1. AgSnSe₂ in P4/mmm, No. 123: r2SCAN calculated band gap with spin-orbit coupling 0.00 eV
2. Ca4ZrTi3Si4O20 in P-1: HSE06 calculated band gap with spin-orbit coupling 4.85 eV
3. Rb4AcNp3O12 in Im-3m: r2SCAN calculated band gap with spin-orbit coupling 0.37 eV
4. RbNiSnS₃ in P2₁/m, No. 11: r2SCAN+rVV10 calculated band gap with spin-orbit coupling 0.00 eV
5. Pd₆PtCu in P4/mmm, No. 123: r2SCAN calculated band gap with spin-orbit coupling 0.00 eV
6. Mg₄Pd₇Pt in P1̄, No. 2: r2SCAN calculated band gap with spin-orbit coupling 0.00 eV
7. CaPd₄Bi₂ in P4₂/mnm, No. 136: r2SCAN calculated band gap with spin-orbit coupling 0.00 eV
8. ordered PbZr₀.₈Ti₀.₂O₃ in Cm, No. 8: HSE06 calculated band gap with spin-orbit coupling 3.75 eV
9. BaTa₄O₆ in P4/mmm, No. 123: HSE06 calculated band gap with spin-orbit coupling 0.00 eV
10. Ta₂NiTeSe₄ in Cmcm, No. 63: HSE06 calculated band gap with spin-orbit coupling 0.00 eV
11. AuNbS3 in Cmcm: r2SCAN calculated band gap with spin-orbit coupling 0.00 eV
12. BaBi(CO₃)₂ in C2/c, No. 15: HSE06 calculated band gap with spin-orbit coupling 0.00 eV